Computed values

Crystal	Space group	System	Theory	Zn Bader charge (mean of 4 atoms, 3.3 Å from defect centre) [e]	Bader atomic charge at a single In site (distance to defect centre: 3.6 Å) [e]	O Bader charge (mean of 2 atoms, 3.9 Å from defect centre) [e]
InGaZnO4	P2/m	Al on Ga's site, Ga and Zn ordered in rows, charge 0	r²SCAN	1.33	1.94	-1.30